r2SCAN+rVV10 gives IrTaNbO7 (space group P2_1/c) a theoretical band gap of 0.0 eV.
rev-vdW-DF2 predicts that Pd3Sc2S6 (space group C2/m) has a ρ of 4.65 g/cm3 and a formation energy ΔEcp relative to the most competing phases of 167 meV/atom.
r2SCAN+DMFT at 600 K predicts that Sr5Mo3O12 (space group P2_1/c) (double counting: following, bands: r2scan, kelvin: 600) has a proportion of states on the magnetic ions at the poorer edge of the DMFT band gap, defined as 0 if the gap is absent or set by a broad band of 0.00 %.
r2SCAN gives YReFe2B2 (space group R-3m) a total magnetic moment per atom of 0.0 μB per atom.
r2SCAN+rVV10 predicts that GeSe3 (space group Cc) has a mean atomic volume of 27 Å^3/atom.
r2SCAN+U predicts that rutile-type ZrO2 (space group P4_2/mnm) has a total magnetic moment per atom of 0.0 μB per atom.
r2SCAN+D4 predicts that the (0001) surface of Zr2TeBr2 (space group P63/mmc) has an E_vac − EF of 3.6 eV.
r2SCAN gives Mn2GeC (space group P6_3/mmc) an incompressibility of 166 GPa.
r2SCAN gives Sr5VSb4 (space group P-1) a largest local moment of 1.72 μB, a magnetisation μ0M of 0.01 T, a magnitude of the spin polarisation P at the Fermi energy of 3 % and an energetic preference for ferromagnetism over the lowest-lying alternative ordering of -102 meV per magnetic atom.
r2SCAN predicts that MgCrSi (space group P4/nmm) has a mean atomic volume of 17 Å^3/atom.
r2SCAN predicts that the (2-1-12) facet of KTlBiF6 (space group P31c) (remark: perhaps lowered by a distortion) has a surface energy per unit area of 0.4 J/m2.
r2SCAN predicts that AuBe (space group P2_13) has an incompressibility of 160 GPa.
r2SCAN predicts that MoB2O6 (space group Cm) has a formation enthalpy of -2.2 eV/atom.
r2SCAN+DMFT at 600 K with a fixed double counting, paramagnetic gives CrMo5Te8 (space group P1) (double counting: fixed, bands: r2scan, kelvin: 600) a DMFT gap in the paramagnetic phase of 0.0 eV, a local magnetic moment at long times in dynamical mean-field theory of 2.57 μB and an instantaneous local moment (DFT+DMFT) of 3.02 μB.
r2SCAN gives CuInO (space group P1) a ρ of 7.89 g/cm3, a formation energy ΔEcp relative to the most competing phases of 67 meV/atom, a cohesion energy of 4.02 eV/atom and an electronic DOS g(EF) of 0.13 per eV per atom.
In the lab, BiFeO3 (R3c) shows an ordered moment of 3.75 μB (for Fe) and a saturation magnetisation of 0.0146 T (nanostructure, 300 K, weak ferromagnetism, nanocrystalline film, from hysteresis loop). HSE06 predicts that BiFeO3 (space group Pm) has a largest local moment of 3.78 μB, a magnetisation μ0M of 0.00 T and an energetic preference for ferromagnetism over the lowest-lying alternative ordering of -131 meV per magnetic atom.
r2SCAN+rVV10 predicts that guanajuatite (Bi2Se3) has a total magnetic moment per atom of 0.0 μB per atom.
r2SCAN predicts that BaGe2O4 (space group P2_1/c) has a formation enthalpy of -2.1 eV/atom.
r2SCAN gives AuBO3 (space group P2_1/c) (without spin polarization) a theoretical band gap of 1.3 eV.
r2SCAN predicts that the (21-31) facet of Th2Mn3Al (space group R-3m) has an E_vac − EF of 3.3 eV.
r2SCAN+U+rVV10 predicts that Fe3TaO7 (space group C2/m) (remark: the magnetic order is undecided) has a total magnetic moment per atom of 0.5 μB per atom.
r2SCAN+D4 gives ScOBr (space group Pmmn) a theoretical band gap of 3.8 eV.
r2SCAN+D4 gives Sb2Po2S (space group R-3m) a mean atomic volume of 31 Å^3/atom.
r2SCAN+DMFT at 600 K with a fixed double counting gives K2Cu4NiCoS5 (space group I-4m2) (double counting: fixed, bands: r2scan, kelvin: 600) a proportion of states on the magnetic ions at the poorer edge of the DMFT band gap, defined as 0 if the gap is absent or set by a broad band of 0.00 %.